Computed values

crystal  symmetry  system  theory  result
Ta<sub>2</sub>NbSe<sub>3</sub> (tantalum niobium selenide)  R32, no. 155  -  r2SCAN  DOS near E<sub>F</sub> (about ±0.4 eV) 0.658 states/eV per atom; arithmetic mean of the Voigt and Reuss shear moduli 81.55 GPa; E<sub>VRH</sub> 210.7 GPa; ν (Hill average) 0.292; longitudinal wave speed c<sub>L</sub> in a polycrystal 5.061 km/s; aggregate shear-wave velocity V<sub>S</sub> 2.743 km/s
Hf3WAl8  Cm  -  PBEsol  DOS near E<sub>F</sub> (about ±0.4 eV) 0.477 states/eV per atom
V<sub>6</sub>MnCo intermetallic  P4/mmm, no. 123  Ni<sub>Co</sub>, 1 out of 4  r2SCAN  DOS near E<sub>F</sub> (about ±0.4 eV) 0.860 states/eV per atom
Ti<sub>3</sub>IrO (titanium iridium oxide)  Cmcm, no. 63  (110)-oriented surface, 5.7 Å thick  HSE06  DOS near E<sub>F</sub> (about ±0.4 eV) 0.419 states/eV per atom
Cu<sub>3</sub>SbS<sub>4</sub>  Pmn2<sub>1</sub>, no. 31  Zr<sub>Cu</sub> (site 2 of 2), 1 out of 12  r2SCAN+SOC  DOS near E<sub>F</sub> (about ±0.4 eV) 0.392 states/eV per atom
PtNi3Ge2  P4mm  Ga substituting for Ge (next to 5 Ni and 4 Pt), 1 in 8  PBEsol  DOS near E<sub>F</sub> (about ±0.4 eV) 0.279 states/eV per atom
platinum digermanide  P2<sub>1</sub>/c, no. 14  -  PBEsol  DOS near E<sub>F</sub> (about ±0.4 eV) 0.402 states/eV per atom
Hf<sub>3</sub>TaNb<sub>2</sub>C<sub>6</sub> (hafnium tantalum niobium carbide)  C2/m, no. 12  -  r2SCAN+SOC  DOS near E<sub>F</sub> (about ±0.4 eV) 0.285 states/eV per atom
La<sub>2</sub>NiAl<sub>4</sub>Ge<sub>2</sub> (lanthanum nickel aluminum germanide)  I4/mmm, no. 139  Sr<sub>La</sub>, 1 out of 8  optPBE-vdW  DOS near E<sub>F</sub> (about ±0.4 eV) 0.462 states/eV per atom
La<sub>2</sub>Ru<sub>3</sub>Co intermetallic  R-3m, no. 166  O<sub>i</sub><sup>×</sup>, 24-site supercell  WC  DOS near E<sub>F</sub> (about ±0.4 eV) 1.221 states/eV per atom; spin polarisation near the Fermi level -12.77 %; total spin moment per cell 1.602 μ_B; highest spin magnetic moment among all atomic sites 0.636 μ_B
Sc5Ag4Al  P4/mmm  neutral Sc-on-Ag antisite (14-fold site), 40-atom cell  r2SCAN  DOS near E<sub>F</sub> (about ±0.4 eV) 0.883 states/eV per atom
Zr5Te6  P-3m1  Mo substituting for Zr (site 2 of 4), 1 in 15  PBEsol  DOS near E<sub>F</sub> (about ±0.4 eV) 0.642 states/eV per atom